* β-Si₃N₄(0001) surface terminated with 6.0 NH₂ and 6.0 NH per nm², band of the rock of NH2 bonded to Si (2 modes per cell) at the reacting site after the step N-H* + SiPh(OMe)3 → N-SiPh(OMe)2* + MeOH, 1.5 nm² surface cell: r²SCAN+rVV10 (remark: such values missed their lab check in r2SCAN+rVV10; the product may have lower forms) intensity-weighted centroid of the harmonic frequencies 917 cm^-1, harmonic vibrational frequency upon H-to-D isotopic substitution 718 cm^-1
* Si(100)-(2×1), with one H on each dimer atom, band of the antisymmetric C-H stretch of CH3 bonded to O (4 modes per cell) at the reacting site after the step Si-H* + SiPh(OMe)3 → Si-SiPh(OMe)2* + MeOH, 1.2 nm² cell: rev-vdW-DF2 (remark: the product may have lower forms) intensity-weighted centroid of the harmonic frequencies 2978 cm^-1
* α-cristobalite SiO₂(101) with a single-silanol density of 4.9 nm⁻², band of the O-H stretch of OH bonded to Si (one mode per cell) at the reacting site before the step O-MoOCl3* + H2O → O-MoOCl2(OH)* + HCl (earlier: MoOCl4 binds at O-H and loses Cl as HCl), 1.6 nm² surface cell: r²SCAN+rVV10 (remark: such values missed their lab check in r2SCAN+rVV10) harmonic wavenumber 3810 cm^-1, ν_anh (Morse estimate) 3624 cm^-1, harmonic vibrational frequency upon H-to-D isotopic substitution 2775 cm^-1
* bare Ru(0001), band of the wag of H bonded to Ru and Si (the lower in wavenumber of 2 such; one mode per cell) at the reacting site before the step SiH3* → SiH2* + H* (earlier: SiH4 dissociates at its bond to H), 1.0 nm² cell: r²SCAN+rVV10 (remark: such values missed their lab check in r2SCAN+rVV10; other bonds also changed, which the equation doesn't show) harmonic wavenumber 352 cm^-1
* 4H-carborundum, nearest-neighbor Mg_Si–Si_C pair, 4H polytype, charge +3, Cs symmetry, local vibrational mode: the 2nd highest of 4, mostly of atoms other than the defect's Si, in a phonon gap: r²SCAN (remark: its lab check passed, but had no case like this) harmonic wavenumber 678 cm^-1, harmonic frequency with ¹³C replacing one ¹²C atom 1.97 Å from the defect's Si 667 cm^-1
* CuAu-I ordered In₀.₅Ga₀.₅As, nearest-neighbor S_As–Va_Ga pair, In and Ga in alternate (001) planes (the real alloy is mostly random), charge -2, Cs symmetry, local vibrational mode: the 2nd highest of 2: RPBE at r²SCAN's lattice harmonic wavenumber for a supercell of 64 lattice sites with single-k-point sampling 287 cm^-1
* clean Cu(111), band of the C-O stretch of CO bonded to Mo (the lower in wavenumber of 2 such; 4 modes per cell) at the reacting site after the step Mo(CO)6 → Mo(CO)5* + CO*, 0.9 nm² surface cell: r²SCAN+rVV10 (remark: such values missed their lab check in r2SCAN+rVV10; the product may have lower forms) intensity-weighted centroid of the harmonic frequencies 2022 cm^-1
* hydroxylated α-Al2O3(0001), with 15.3 bridging OH per nm², band of the wag of CH2 bonded to two C (one mode per cell) at the reacting site after the step O-H* + Si(nPr)Cl3 → O-Si(nPr)Cl2* + HCl, 1.4 nm² cell: rev-vdW-DF2 (remark: such values missed their lab check in r2SCAN+rVV10; the product may have lower forms) harmonic wavenumber 1330 cm^-1
* clean Ir(111), band of the antisymmetric C-H stretch of CH2 bonded to C and Ir (one mode per cell) at the reacting site before the step Et* + H* → C2H6 (earlier: C2H6 dissociates at a bond to H), 1.0 nm² surface cell: r²SCAN+rVV10 (remark: such values missed their lab check in r2SCAN+rVV10) harmonic wavenumber 3073 cm^-1, ν_anh (Morse estimate) 2937 cm^-1, harmonic vibrational frequency upon H-to-D isotopic substitution 2278 cm^-1
* HfO2 (Pca21), C on O's site next to Mg on Hf's site, charge +1, at a 3-fold site of O, C1 symmetry, local vibrational mode: the highest of 2: RPBE at r²SCAN's lattice (remark: its lab check passed, but had no case like this) harmonic wavenumber 1065 cm^-1
* clean W(110), band of the C-H stretch of CH3 bonded to N (the higher in wavenumber of 2 such; 2 modes per cell) at the reacting site after the step SiMe3(NMe2) → SiMe3* + NMe2*, 1.1 nm² surface cell: PBEsol (remark: such values missed their lab check in r2SCAN+rVV10; the product may have lower forms) intensity-weighted centroid of the harmonic frequencies 2902 cm^-1
* clean Rh(111), gain peak (mostly the antisymmetric C-H stretch of CH3 bonded to Si; the lower in wavenumber of 2 such) in the infrared difference spectrum (after less before, reacting groups only, field normal to the surface, 20 cm-1 line width) of the step SiMe3(NMe2) → SiMe3* + NMe2*, 1.0 nm² surface cell: r²SCAN+rVV10 (remark: such values missed their lab check in r2SCAN+rVV10; the product may have lower forms) harmonic wavenumber 3033 cm^-1
* hydroxylated (001) surface of monoclinic ZrO₂ with 7.5 bridging OH groups per nm², gain peak (mostly the symmetric C-H stretch of CH3 bonded to Si) in the infrared difference spectrum (after less before, reacting groups only, field normal to the surface, 20 cm-1 line width) of the step O-H* + SiMe3(NMe2) → O-SiMe3* + HNMe2, 1.1 nm² surface cell: r²SCAN+rVV10 (remark: such values missed their lab check in r2SCAN+rVV10; the product may have lower forms) harmonic wavenumber 3006 cm^-1
* hydroxylated hexagonal La2O3(0001), with 10.0 OH per nm², band of the O-H stretch of weakly hydrogen-bonded OH bonded to three La (one mode per cell) at the reacting site after the step O-H* + O-HfCl3* → (O)2HfCl2* + HCl (earlier: HfCl4 binds at O-H and loses Cl as HCl), 1.2 nm² cell: rev-vdW-DF2 (remark: such values missed their lab check in r2SCAN+rVV10; one of several forms of this termination; the product may have lower forms) harmonic wavenumber 3636 cm^-1
* clean Mo(110), band of the rock of CH3 bonded to O (2 modes per cell) at the reacting site before the step OMe* → H2C=O* + H* (earlier: OMe is adsorbed alone), 1.1 nm² surface cell: r²SCAN+rVV10 (remark: such values missed their lab check in r2SCAN+rVV10) intensity-weighted centroid of the harmonic frequencies 1161 cm^-1, harmonic vibrational frequency upon H-to-D isotopic substitution 903 cm^-1
* Si₀.₅Ge₀.₅(100) with each dimer bearing OH at its Si end and H at its Ge end, on alternating sides from dimer to dimer along the row, band of the antisymmetric N-C stretch of CH3 bonded to N (3 modes per cell) at the reacting site after the step O-H* + Hf(NMe2)4 → O-Hf(NMe2)3* + HNMe2, 1.2 nm² surface cell: rev-vdW-DF2 (remark: one random arrangement of the alloy; the product may have lower forms) intensity-weighted centroid of the harmonic frequencies 1157 cm^-1